Relaxed structures from a DFT study of the reaction O-H* + WF6 → O-WF5* + HF (first ligand exchange) on hydroxylated monoclinic ZrO2(001), with 7.5 bridging OH per nm²

They can include metastable forms, forms that only their symmetry keeps from distorting, and reference structures, such as a clean host or a free molecule. Many lattices were held, and may come from another functional. Learned potentials proposed many of the starting structures, and made any amorphous part.

A slab (6 F, 16 H, 72 O, 1 W and 32 Zr atoms), relaxed in r2SCAN+rVV10 with the first 36 atoms held:
127
Lattice="10.2553 0 0 0 10.4642 0 0 0 27.5" pbc="T T F"
H 3.344 1.965 6.001
H 8.471 1.965 6.001
H 3.344 7.197 6
H 8.47 7.197 6.002
O 3.894 1.322 6.456
O 9.021 1.323 6.457
O 3.893 6.554 6.456
O 9.021 6.554 6.457
H 0.603 0.282 6.557
H 5.73 0.278 6.562
H 0.602 5.511 6.561
H 5.73 5.51 6.561
O 4.349 3.903 6.783
O 9.478 3.904 6.783
O 4.349 9.136 6.783
O 9.477 9.136 6.783
O 1.222 0.825 7.076
O 6.349 0.824 7.077
O 1.222 6.057 7.077
O 6.349 6.056 7.077
Zr 3.026 5.014 7.702
Zr 8.153 5.014 7.702
Zr 3.026 10.246 7.702
Zr 8.154 10.246 7.702
Zr 5.121 2.435 7.93
Zr 10.249 2.435 7.93
Zr 5.122 7.667 7.93
Zr 10.249 7.667 7.93
O 1.74 3.493 8.247
O 6.868 3.492 8.246
O 1.74 8.725 8.247
O 6.868 8.724 8.246
O 3.649 1.244 9.036
O 8.777 1.244 9.037
O 3.649 6.476 9.036
O 8.777 6.476 9.037
O 4.072 3.926 9.343
O 9.198 3.929 9.344
O 4.068 9.154 9.332
O 9.201 9.154 9.323
O 0.864 1.643 9.843
O 5.989 1.64 9.828
O 5.993 6.866 9.844
O 0.856 6.874 9.855
Zr 2.497 2.809 10.246
Zr 7.621 2.805 10.238
Zr 2.5 8.03 10.236
Zr 7.636 8.023 10.235
Zr 4.748 0.229 10.664
Zr 9.894 0.215 10.658
Zr 4.774 5.452 10.684
Zr 9.895 5.452 10.696
O 1.32 4.291 11
O 6.451 4.289 11.01
O 1.314 9.511 10.99
O 6.435 9.508 10.968
O 3.177 1.336 11.634
O 8.322 1.331 11.598
O 3.19 6.568 11.641
O 8.306 6.56 11.678
O 3.668 3.882 11.935
O 8.79 3.881 11.931
O 3.647 9.112 11.914
O 8.791 9.085 11.88
O 5.547 0.958 12.505
O 0.389 0.91 12.561
O 0.397 6.14 12.597
O 5.54 6.171 12.574
Zr 7.24 10.258 12.795
Zr 2.12 4.996 12.909
Zr 7.229 4.998 12.914
Zr 2.074 10.212 12.882
Zr 4.335 2.399 13.316
Zr 9.524 2.451 13.301
Zr 4.297 7.634 13.303
Zr 9.452 7.627 13.343
O 0.947 3.52 13.666
O 6.041 3.518 13.666
O 0.836 8.767 13.694
O 5.942 8.858 13.673
O 2.751 1.287 14.224
O 7.945 1.315 14.161
O 2.752 6.524 14.252
O 7.839 6.54 14.367
O 8.31 9.249 14.385
O 8.401 4.043 14.525
O 3.172 9.195 14.496
O 3.259 3.995 14.555
O 5.115 1.62 15.216
O 10.219 1.787 15.312
O 5.057 6.996 15.264
O 10.137 6.983 15.379
Zr 6.872 2.672 15.516
Zr 6.746 8.129 15.466
Zr 1.745 2.789 15.624
Zr 1.685 7.988 15.64
Zr 8.983 0.194 15.776
Zr 3.791 0.179 15.861
Zr 8.921 5.423 16.015
Zr 3.838 5.465 15.974
O 5.559 4.165 16.318
O 0.51 4.476 16.32
O 0.562 9.708 16.401
O 5.627 9.663 16.473
O 7.534 1.127 16.705
O 2.499 1.318 16.798
H 1.122 5.1 16.777
O 2.369 6.499 16.789
O 8.203 8.947 16.776
H 6.299 10.338 16.757
O 8.12 3.672 16.917
H 1.176 10.295 16.885
O 7.204 6.572 16.974
O 2.891 3.896 17.136
O 2.98 9.058 17.061
H 5.844 4.293 17.235
H 3.365 3.235 17.65
H 3.45 8.465 17.657
H 8.262 8.745 17.723
H 8.193 3.451 17.849
F 5.06 6.146 18.017
F 8.852 5.646 18.289
F 6.574 4.505 18.839
W 6.927 6.358 18.784
F 8.054 7.863 19.051
F 5.813 7.499 19.71
F 7.628 5.889 20.436

A slab (6 F, 16 H, 72 O, 1 W and 32 Zr atoms), relaxed in r2SCAN+rVV10 with the first 36 atoms held:
127
Lattice="10.2553 0 0 0 10.4642 0 0 0 27.5" pbc="T T F"
H 3.344 1.965 6.001
H 8.471 1.965 6.001
H 3.344 7.197 6
H 8.47 7.197 6.002
O 3.894 1.322 6.456
O 9.021 1.323 6.457
O 3.893 6.554 6.456
O 9.021 6.554 6.457
H 0.603 0.282 6.557
H 5.73 0.278 6.562
H 0.602 5.511 6.561
H 5.73 5.51 6.561
O 4.349 3.903 6.783
O 9.478 3.904 6.783
O 4.349 9.136 6.783
O 9.477 9.136 6.783
O 1.222 0.825 7.076
O 6.349 0.824 7.077
O 1.222 6.057 7.077
O 6.349 6.056 7.077
Zr 3.026 5.014 7.702
Zr 8.153 5.014 7.702
Zr 3.026 10.246 7.702
Zr 8.154 10.246 7.702
Zr 5.121 2.435 7.93
Zr 10.249 2.435 7.93
Zr 5.122 7.667 7.93
Zr 10.249 7.667 7.93
O 1.74 3.493 8.247
O 6.868 3.492 8.246
O 1.74 8.725 8.247
O 6.868 8.724 8.246
O 3.649 1.244 9.036
O 8.777 1.244 9.037
O 3.649 6.476 9.036
O 8.777 6.476 9.037
O 4.073 3.923 9.335
O 9.196 3.925 9.34
O 4.076 9.159 9.331
O 9.196 9.156 9.343
O 0.859 1.644 9.845
O 5.986 1.649 9.849
O 0.86 6.874 9.843
O 5.988 6.878 9.848
Zr 2.503 2.796 10.239
Zr 7.627 2.804 10.243
Zr 2.5 8.035 10.228
Zr 7.624 8.038 10.247
Zr 4.768 0.222 10.676
Zr 9.889 0.225 10.677
Zr 4.769 5.447 10.674
Zr 9.888 5.458 10.676
O 1.314 4.282 10.986
O 6.453 4.287 10.999
O 1.32 9.528 10.973
O 6.459 9.534 10.991
O 3.199 1.338 11.629
O 8.311 1.34 11.639
O 3.191 6.568 11.621
O 8.312 6.576 11.645
O 3.663 3.879 11.919
O 8.79 3.88 11.933
O 3.662 9.107 11.895
O 8.791 9.121 11.941
O 0.399 0.923 12.568
O 5.534 0.916 12.582
O 0.394 6.149 12.558
O 5.533 6.144 12.561
Zr 2.08 4.975 12.873
Zr 7.24 5.005 12.898
Zr 2.092 10.22 12.864
Zr 7.247 10.249 12.89
Zr 4.355 2.427 13.316
Zr 9.473 2.422 13.321
Zr 4.318 7.631 13.264
Zr 9.473 7.65 13.325
O 6.031 8.742 13.628
O 0.896 8.76 13.641
O 0.885 3.531 13.683
O 6.035 3.554 13.693
O 2.765 1.287 14.217
O 7.91 1.315 14.247
O 2.766 6.507 14.204
O 7.884 6.534 14.278
O 3.214 3.968 14.498
O 8.386 4.003 14.537
O 3.231 9.2 14.468
O 8.341 9.249 14.569
O 5.046 1.818 15.318
O 10.192 1.753 15.346
O 5.055 6.985 15.267
O 10.231 6.97 15.252
Zr 6.722 8.069 15.524
Zr 1.739 2.757 15.619
Zr 6.844 2.786 15.615
Zr 1.757 7.986 15.583
Zr 3.796 0.225 15.838
Zr 8.962 0.254 15.947
Zr 3.8 5.424 15.865
Zr 9.031 5.448 15.898
O 5.693 9.786 16.248
O 0.555 9.606 16.304
O 0.582 4.436 16.354
O 5.626 4.427 16.444
H 6.317 0.018 16.609
O 7.437 1.223 16.765
O 2.481 1.318 16.795
O 2.488 6.539 16.775
O 7.502 6.533 16.802
H 6.244 5.022 16.907
H 1.103 10.108 16.934
O 8.129 3.858 17.03
H 1.139 4.968 16.954
O 3.011 9.106 17.037
O 2.962 3.873 17.083
O 8.098 8.937 17.122
H 3.478 3.241 17.591
H 3.518 8.513 17.601
F 9.581 6.493 17.881
H 8.129 3.694 17.978
F 6.063 7.783 18.09
F 9.648 0.419 18.257
W 7.995 7.628 18.393
H 9.669 10.007 18.665
F 9.583 8.505 19.093
F 7.653 6.08 19.404
F 7.361 8.563 19.866

A slab (6 F, 16 H, 72 O, 1 W and 32 Zr atoms), relaxed in r2SCAN+rVV10 with the first 36 atoms held:
127
Lattice="10.2553 0 0 0 10.4642 0 0 0 27.5" pbc="T T F"
H 3.344 1.965 6.001
H 8.471 1.965 6.001
H 3.344 7.197 6
H 8.47 7.197 6.002
O 3.894 1.322 6.456
O 9.021 1.323 6.457
O 3.893 6.554 6.456
O 9.021 6.554 6.457
H 0.603 0.282 6.557
H 5.73 0.278 6.562
H 0.602 5.511 6.561
H 5.73 5.51 6.561
O 4.349 3.903 6.783
O 9.478 3.904 6.783
O 4.349 9.136 6.783
O 9.477 9.136 6.783
O 1.222 0.825 7.076
O 6.349 0.824 7.077
O 1.222 6.057 7.077
O 6.349 6.056 7.077
Zr 3.026 5.014 7.702
Zr 8.153 5.014 7.702
Zr 3.026 10.246 7.702
Zr 8.154 10.246 7.702
Zr 5.121 2.435 7.93
Zr 10.249 2.435 7.93
Zr 5.122 7.667 7.93
Zr 10.249 7.667 7.93
O 1.74 3.493 8.247
O 6.868 3.492 8.246
O 1.74 8.725 8.247
O 6.868 8.724 8.246
O 3.649 1.244 9.036
O 8.777 1.244 9.037
O 3.649 6.476 9.036
O 8.777 6.476 9.037
O 4.076 3.927 9.336
O 9.197 3.927 9.342
O 4.071 9.156 9.334
O 9.198 9.155 9.333
O 0.862 1.644 9.843
O 5.988 1.642 9.84
O 0.855 6.878 9.85
O 5.991 6.873 9.847
Zr 2.503 2.803 10.237
Zr 7.623 2.807 10.242
Zr 2.502 8.028 10.235
Zr 7.632 8.029 10.241
Zr 4.758 0.222 10.67
Zr 9.892 0.22 10.666
Zr 4.772 5.452 10.681
Zr 9.888 5.456 10.687
O 1.322 4.297 10.978
O 6.454 4.297 11.003
O 1.321 9.517 10.984
O 6.441 9.506 10.991
O 3.191 1.336 11.626
O 8.319 1.336 11.617
O 3.194 6.57 11.633
O 8.304 6.57 11.668
O 3.67 3.878 11.912
O 8.789 3.887 11.928
O 3.661 9.107 11.918
O 8.792 9.101 11.911
O 5.542 0.925 12.541
O 0.398 0.915 12.556
O 0.395 6.149 12.578
O 5.532 6.158 12.588
Zr 7.237 10.234 12.85
Zr 2.105 4.992 12.87
Zr 7.235 5.006 12.91
Zr 2.083 10.213 12.872
Zr 4.357 2.413 13.301
Zr 9.495 2.434 13.296
Zr 4.326 7.649 13.313
Zr 9.462 7.642 13.342
O 0.912 3.532 13.642
O 6.049 3.528 13.658
O 0.858 8.777 13.684
O 5.992 8.801 13.704
O 2.768 1.288 14.208
O 7.915 1.3 14.195
O 2.76 6.522 14.228
O 7.862 6.534 14.343
O 3.233 3.979 14.493
O 8.395 4.003 14.532
O 3.197 9.203 14.494
O 8.331 9.219 14.472
O 5.094 1.726 15.263
O 10.218 1.777 15.289
O 5.053 7.024 15.336
O 10.189 6.987 15.33
Zr 1.749 2.766 15.581
Zr 6.862 2.755 15.57
Zr 1.717 8.017 15.641
Zr 6.763 8.101 15.586
Zr 3.797 0.218 15.847
Zr 8.972 0.222 15.807
Zr 8.983 5.441 15.937
Zr 3.782 5.458 15.869
O 5.573 4.323 16.292
O 0.524 4.394 16.32
O 0.565 9.712 16.378
O 5.657 9.756 16.38
H 6.301 10.418 16.726
O 2.488 1.335 16.787
O 7.598 1.266 16.757
O 2.459 6.565 16.792
O 7.418 6.497 16.928
O 8.152 9.064 16.92
H 1.166 10.276 16.903
H 1.055 4.871 16.986
O 2.904 3.912 17.085
O 7.995 3.865 17.072
O 2.999 9.121 17.068
H 5.926 4.607 17.157
H 3.406 3.278 17.606
H 3.503 8.522 17.628
H 8.42 3.324 17.744
H 7.99 9.106 17.869
F 9.398 5.964 18.045
F 6.261 7.841 18.473
F 5.958 5.359 18.661
W 7.537 6.424 18.832
F 8.633 7.854 19.286
F 8.137 4.91 19.715
F 6.833 6.777 20.518

A slab (6 F, 16 H, 72 O, 1 W and 32 Zr atoms), relaxed in r2SCAN+rVV10 with the first 36 atoms held:
127
Lattice="10.2553 0 0 0 10.4642 0 0 0 27.5" pbc="T T F"
H 3.344 1.965 6.001
H 8.471 1.965 6.001
H 3.344 7.197 6
H 8.47 7.197 6.002
O 3.894 1.322 6.456
O 9.021 1.323 6.457
O 3.893 6.554 6.456
O 9.021 6.554 6.457
H 0.603 0.282 6.557
H 5.73 0.278 6.562
H 0.602 5.511 6.561
H 5.73 5.51 6.561
O 4.349 3.903 6.783
O 9.478 3.904 6.783
O 4.349 9.136 6.783
O 9.477 9.136 6.783
O 1.222 0.825 7.076
O 6.349 0.824 7.077
O 1.222 6.057 7.077
O 6.349 6.056 7.077
Zr 3.026 5.014 7.702
Zr 8.153 5.014 7.702
Zr 3.026 10.246 7.702
Zr 8.154 10.246 7.702
Zr 5.121 2.435 7.93
Zr 10.249 2.435 7.93
Zr 5.122 7.667 7.93
Zr 10.249 7.667 7.93
O 1.74 3.493 8.247
O 6.868 3.492 8.246
O 1.74 8.725 8.247
O 6.868 8.724 8.246
O 3.649 1.244 9.036
O 8.777 1.244 9.037
O 3.649 6.476 9.036
O 8.777 6.476 9.037
O 4.073 3.924 9.33
O 9.198 3.922 9.332
O 4.071 9.157 9.339
O 9.202 9.161 9.339
O 5.988 1.642 9.846
O 0.858 6.88 9.849
O 5.99 6.876 9.839
O 0.856 1.647 9.857
Zr 2.505 2.799 10.236
Zr 7.631 2.794 10.239
Zr 2.497 8.039 10.244
Zr 7.629 8.035 10.237
Zr 4.764 0.22 10.677
Zr 9.899 0.221 10.693
Zr 9.89 5.447 10.664
Zr 4.76 5.457 10.668
O 1.32 4.283 10.983
O 6.445 4.28 10.983
O 1.328 9.533 10.994
O 6.454 9.529 10.987
O 3.188 1.338 11.639
O 3.188 6.571 11.628
O 8.322 6.564 11.613
O 8.309 1.337 11.665
O 3.664 3.872 11.905
O 8.79 3.867 11.912
O 3.67 9.121 11.927
O 8.794 9.109 11.916
O 5.536 6.157 12.542
O 0.386 0.904 12.608
O 5.532 0.922 12.567
O 0.399 6.136 12.558
Zr 7.23 5.001 12.848
Zr 2.094 4.983 12.865
Zr 2.12 10.237 12.907
Zr 7.226 10.235 12.877
Zr 4.327 2.406 13.308
Zr 9.452 2.414 13.344
Zr 4.35 7.655 13.31
Zr 9.516 7.657 13.286
O 0.936 8.749 13.647
O 6.062 8.751 13.646
O 0.854 3.539 13.682
O 6.008 3.543 13.682
O 2.774 1.309 14.249
O 2.755 6.535 14.211
O 7.939 6.526 14.188
O 7.843 1.291 14.339
O 3.197 3.984 14.464
O 8.327 3.993 14.475
O 3.25 9.242 14.541
O 8.404 9.233 14.488
O 5.089 6.96 15.23
O 5.076 1.766 15.305
O 10.21 7.023 15.313
O 10.135 1.783 15.361
Zr 6.879 7.943 15.539
Zr 1.703 2.782 15.619
Zr 6.747 2.885 15.591
Zr 1.745 8.025 15.608
Zr 8.987 5.435 15.822
Zr 3.796 5.453 15.819
Zr 8.956 0.163 15.857
Zr 3.824 0.243 15.986
O 5.706 4.608 16.226
O 5.586 9.429 16.296
O 0.535 9.742 16.283
O 0.589 4.496 16.392
H 6.347 5.269 16.605
O 7.558 6.442 16.745
H 1.161 10.422 16.656
O 2.296 1.255 16.759
H 1.21 5.116 16.833
O 2.473 6.543 16.785
O 8.195 3.761 16.92
O 7.412 1.197 17.013
O 3.065 3.821 17.005
O 8.155 9.036 16.974
O 2.895 9.114 17.113
H 5.839 9.55 17.226
H 3.576 3.257 17.595
H 3.352 8.487 17.68
F 4.855 0.814 17.909
H 8.08 3.71 17.88
H 8.159 8.831 17.914
F 5.881 2.844 18.012
W 6.692 1.232 18.731
F 6.348 9.821 18.887
F 8.303 0.46 19.314
F 7.714 2.669 19.413
F 5.687 1.432 20.271

A slab (6 F, 16 H, 72 O, 1 W and 32 Zr atoms), relaxed in r2SCAN+rVV10 with the first 36 atoms held:
127
Lattice="10.2553 0 0 0 10.4642 0 0 0 27.5" pbc="T T F"
H 3.344 1.965 6.001
H 8.471 1.965 6.001
H 3.344 7.197 6
H 8.47 7.197 6.002
O 3.894 1.322 6.456
O 9.021 1.323 6.457
O 3.893 6.554 6.456
O 9.021 6.554 6.457
H 0.603 0.282 6.557
H 5.73 0.278 6.562
H 0.602 5.511 6.561
H 5.73 5.51 6.561
O 4.349 3.903 6.783
O 9.478 3.904 6.783
O 4.349 9.136 6.783
O 9.477 9.136 6.783
O 1.222 0.825 7.076
O 6.349 0.824 7.077
O 1.222 6.057 7.077
O 6.349 6.056 7.077
Zr 3.026 5.014 7.702
Zr 8.153 5.014 7.702
Zr 3.026 10.246 7.702
Zr 8.154 10.246 7.702
Zr 5.121 2.435 7.93
Zr 10.249 2.435 7.93
Zr 5.122 7.667 7.93
Zr 10.249 7.667 7.93
O 1.74 3.493 8.247
O 6.868 3.492 8.246
O 1.74 8.725 8.247
O 6.868 8.724 8.246
O 3.649 1.244 9.036
O 8.777 1.244 9.037
O 3.649 6.476 9.036
O 8.777 6.476 9.037
O 4.072 3.924 9.331
O 9.197 3.922 9.333
O 4.071 9.157 9.339
O 9.202 9.161 9.339
O 5.988 1.641 9.846
O 0.858 6.879 9.849
O 5.989 6.876 9.839
O 0.856 1.647 9.857
Zr 2.505 2.799 10.236
Zr 7.63 2.794 10.239
Zr 2.497 8.039 10.245
Zr 7.629 8.035 10.237
Zr 4.763 0.22 10.677
Zr 9.898 0.221 10.693
Zr 9.889 5.447 10.665
Zr 4.759 5.457 10.669
O 1.32 4.283 10.983
O 6.443 4.28 10.984
O 1.327 9.534 10.994
O 6.452 9.529 10.987
O 3.186 1.337 11.64
O 3.187 6.57 11.629
O 8.321 6.564 11.613
O 8.308 1.337 11.665
O 3.664 3.872 11.906
O 8.788 3.868 11.912
O 3.669 9.12 11.928
O 8.792 9.109 11.914
O 5.534 6.157 12.543
O 0.384 0.904 12.609
O 5.531 0.921 12.567
O 0.397 6.135 12.559
Zr 7.228 5.001 12.849
Zr 2.092 4.983 12.865
Zr 2.118 10.237 12.907
Zr 7.224 10.236 12.877
Zr 4.325 2.406 13.309
Zr 9.449 2.415 13.344
Zr 4.347 7.655 13.311
Zr 9.514 7.657 13.285
O 0.935 8.748 13.646
O 6.06 8.752 13.646
O 0.853 3.537 13.681
O 6.007 3.542 13.683
O 2.751 6.535 14.211
O 7.937 6.526 14.188
O 2.772 1.309 14.251
O 7.841 1.29 14.341
O 3.195 3.984 14.464
O 8.325 3.993 14.478
O 3.248 9.243 14.542
O 8.403 9.233 14.486
O 5.084 6.963 15.231
O 5.074 1.766 15.306
O 10.206 7.026 15.314
O 10.132 1.786 15.363
Zr 6.874 7.946 15.539
Zr 1.7 2.783 15.619
Zr 6.742 2.888 15.596
Zr 1.741 8.026 15.608
Zr 8.983 5.437 15.822
Zr 3.792 5.455 15.819
Zr 8.954 0.164 15.855
Zr 3.82 0.243 15.988
O 5.704 4.614 16.219
O 5.58 9.428 16.3
O 0.533 9.746 16.28
O 0.588 4.501 16.388
H 6.346 5.279 16.595
O 7.552 6.444 16.743
H 1.158 10.427 16.655
O 2.294 1.257 16.762
H 1.207 5.122 16.829
O 2.469 6.546 16.786
O 8.194 3.765 16.922
O 7.416 1.196 17.019
O 3.062 3.823 17.004
O 8.154 9.037 16.973
O 2.889 9.116 17.115
H 5.834 9.549 17.231
H 3.568 3.258 17.6
H 3.351 8.485 17.673
F 4.85 0.815 17.911
H 8.071 3.724 17.881
H 8.144 8.846 17.916
F 5.878 2.845 17.987
W 6.685 1.238 18.731
F 6.347 9.825 18.886
F 8.29 0.473 19.336
F 7.694 2.683 19.415
F 5.665 1.441 20.262

A slab (6 F, 16 H, 72 O, 1 W and 32 Zr atoms), relaxed in r2SCAN+rVV10 with the first 36 atoms held:
127
Lattice="10.2553 0 0 0 10.4642 0 0 0 27.5" pbc="T T F"
H 3.344 1.965 6.001
H 8.471 1.965 6.001
H 3.344 7.197 6
H 8.47 7.197 6.002
O 3.894 1.322 6.456
O 9.021 1.323 6.457
O 3.894 6.554 6.456
O 9.021 6.554 6.456
H 0.603 0.282 6.557
H 5.73 0.278 6.562
H 0.602 5.511 6.561
H 5.73 5.51 6.561
O 4.349 3.903 6.783
O 9.478 3.904 6.783
O 4.349 9.136 6.783
O 9.477 9.136 6.783
O 1.222 0.825 7.076
O 6.349 0.824 7.078
O 1.222 6.057 7.077
O 6.349 6.056 7.077
Zr 3.026 5.014 7.702
Zr 8.153 5.014 7.702
Zr 3.026 10.246 7.702
Zr 8.154 10.246 7.702
Zr 5.121 2.435 7.93
Zr 10.249 2.435 7.93
Zr 5.122 7.667 7.93
Zr 10.249 7.667 7.93
O 1.74 3.493 8.247
O 6.868 3.492 8.246
O 1.74 8.725 8.247
O 6.868 8.724 8.246
O 3.649 1.244 9.036
O 8.777 1.244 9.037
O 3.649 6.476 9.036
O 8.777 6.476 9.036
O 4.075 3.927 9.336
O 9.196 3.927 9.342
O 4.071 9.155 9.334
O 9.198 9.155 9.333
O 0.862 1.644 9.844
O 5.988 1.642 9.84
O 0.856 6.877 9.85
O 5.991 6.872 9.847
Zr 2.502 2.803 10.238
Zr 7.623 2.806 10.241
Zr 2.501 8.028 10.236
Zr 7.632 8.029 10.241
Zr 4.758 0.222 10.67
Zr 9.892 0.22 10.667
Zr 4.771 5.452 10.681
Zr 9.888 5.456 10.686
O 1.321 4.297 10.98
O 6.454 4.296 11.003
O 1.32 9.516 10.985
O 6.44 9.506 10.991
O 3.191 1.336 11.626
O 8.319 1.337 11.617
O 3.195 6.57 11.633
O 8.305 6.57 11.668
O 3.67 3.879 11.913
O 8.79 3.887 11.928
O 3.661 9.108 11.918
O 8.792 9.102 11.911
O 5.542 0.926 12.541
O 0.398 0.915 12.557
O 0.396 6.15 12.577
O 5.533 6.159 12.587
Zr 7.237 10.235 12.849
Zr 2.105 4.993 12.871
Zr 7.235 5.007 12.909
Zr 2.084 10.213 12.873
Zr 4.358 2.413 13.302
Zr 9.496 2.434 13.297
Zr 4.326 7.649 13.312
Zr 9.463 7.642 13.343
O 0.913 3.533 13.644
O 6.048 3.529 13.659
O 0.858 8.779 13.685
O 5.992 8.803 13.703
O 2.768 1.287 14.209
O 7.916 1.301 14.195
O 2.761 6.522 14.228
O 7.862 6.535 14.344
O 3.234 3.979 14.494
O 8.396 4.004 14.532
O 3.197 9.202 14.494
O 8.331 9.22 14.472
O 5.095 1.725 15.262
O 10.22 1.777 15.29
O 5.054 7.024 15.334
O 10.189 6.986 15.33
Zr 1.749 2.768 15.583
Zr 6.863 2.756 15.571
Zr 1.717 8.017 15.641
Zr 6.764 8.101 15.585
Zr 3.798 0.218 15.847
Zr 8.973 0.223 15.806
Zr 8.983 5.441 15.939
Zr 3.784 5.458 15.87
O 5.574 4.323 16.294
O 0.524 4.395 16.323
O 0.565 9.711 16.382
O 5.657 9.756 16.38
H 6.302 10.419 16.724
O 2.492 1.338 16.788
O 7.598 1.266 16.757
O 2.461 6.567 16.792
O 7.418 6.499 16.93
O 8.152 9.064 16.919
H 1.167 10.272 16.907
H 1.055 4.872 16.988
O 2.906 3.914 17.087
O 7.998 3.864 17.072
O 2.998 9.123 17.068
H 5.926 4.606 17.16
H 3.408 3.279 17.606
H 3.5 8.524 17.631
H 8.424 3.32 17.741
H 7.985 9.11 17.868
F 9.4 5.967 18.044
F 6.262 7.841 18.479
F 5.96 5.358 18.664
W 7.538 6.425 18.834
F 8.634 7.855 19.29
F 8.144 4.912 19.716
F 6.833 6.774 20.521

A slab (5 F, 15 H, 72 O, 1 W and 32 Zr atoms), relaxed in r2SCAN+rVV10 with the first 36 atoms held:
125
Lattice="10.2553 0 0 0 10.4642 0 0 0 27.5" pbc="T T F"
H 3.344 1.965 6.001
H 8.471 1.965 6.001
H 3.344 7.197 6
H 8.47 7.197 6.002
O 3.894 1.322 6.456
O 9.021 1.323 6.457
O 3.893 6.554 6.456
O 9.021 6.554 6.457
H 0.603 0.282 6.557
H 5.73 0.278 6.562
H 0.602 5.511 6.561
H 5.73 5.51 6.561
O 4.349 3.903 6.783
O 9.478 3.904 6.783
O 4.349 9.136 6.783
O 9.477 9.136 6.783
O 1.222 0.825 7.076
O 6.349 0.824 7.077
O 1.222 6.057 7.077
O 6.349 6.056 7.077
Zr 3.026 5.014 7.702
Zr 8.153 5.014 7.702
Zr 3.026 10.246 7.702
Zr 8.154 10.246 7.702
Zr 5.121 2.435 7.93
Zr 10.249 2.435 7.93
Zr 5.122 7.667 7.93
Zr 10.249 7.667 7.93
O 1.74 3.493 8.247
O 6.868 3.492 8.246
O 1.74 8.725 8.247
O 6.868 8.724 8.246
O 3.649 1.244 9.036
O 8.777 1.244 9.037
O 3.649 6.476 9.036
O 8.777 6.476 9.037
O 4.073 3.928 9.334
O 9.195 3.923 9.345
O 4.072 9.154 9.337
O 9.198 9.157 9.34
O 0.863 1.638 9.837
O 5.989 1.645 9.844
O 0.863 6.869 9.839
O 5.987 6.878 9.848
Zr 2.499 2.801 10.23
Zr 7.625 2.803 10.246
Zr 2.501 8.03 10.239
Zr 7.627 8.036 10.242
Zr 4.772 0.215 10.674
Zr 9.889 0.228 10.676
Zr 4.764 5.456 10.675
Zr 9.887 5.458 10.679
O 1.307 4.275 10.994
O 6.451 4.294 10.995
O 1.316 9.516 10.99
O 6.453 9.517 10.999
O 3.192 1.336 11.624
O 8.317 1.345 11.638
O 3.2 6.574 11.625
O 8.312 6.573 11.636
O 3.656 3.877 11.903
O 8.787 3.891 11.949
O 3.669 9.116 11.922
O 8.794 9.118 11.93
O 0.414 6.172 12.549
O 0.405 0.938 12.557
O 5.535 0.913 12.558
O 5.533 6.151 12.582
Zr 2.095 4.993 12.869
Zr 7.226 4.998 12.89
Zr 2.085 10.216 12.877
Zr 7.246 10.241 12.897
Zr 4.312 2.393 13.272
Zr 9.478 2.423 13.334
Zr 4.373 7.674 13.315
Zr 9.475 7.653 13.309
O 6.009 3.512 13.645
O 0.859 3.6 13.709
O 0.885 8.77 13.677
O 6.056 8.782 13.698
O 2.746 1.287 14.218
O 2.792 6.526 14.212
O 7.912 6.527 14.237
O 7.907 1.288 14.261
O 3.226 3.974 14.484
O 3.221 9.207 14.496
O 8.401 9.209 14.541
O 8.313 3.98 14.572
O 5.052 1.731 15.246
O 10.239 1.768 15.269
O 10.22 6.948 15.308
O 5.072 7.069 15.334
Zr 1.75 2.791 15.632
Zr 6.691 2.829 15.571
Zr 1.749 7.984 15.598
Zr 6.875 8.018 15.625
Zr 3.826 5.469 15.835
Zr 3.783 0.199 15.877
Zr 9.052 0.22 15.884
Zr 8.978 5.442 15.875
O 5.748 4.613 16.219
O 0.6 9.653 16.328
O 5.622 9.654 16.435
O 0.536 4.415 16.466
H 6.373 5.279 16.621
O 2.499 1.344 16.793
O 7.524 1.291 16.752
O 7.56 6.449 16.785
O 2.49 6.547 16.785
H 6.238 10.273 16.868
H 1.144 4.949 17.011
O 8.128 9.105 17.031
H 1.107 10.117 17.018
O 3.062 3.901 17.052
O 2.953 9.103 17.086
O 8.191 3.687 17.199
H 3.572 3.303 17.61
H 3.476 8.466 17.582
F 5.996 2.57 17.826
F 9.546 1.133 17.863
H 8.007 9.106 17.987
W 7.953 2.344 18.401
F 7.434 0.758 19.279
F 9.422 2.861 19.403
F 7.109 3.268 19.765
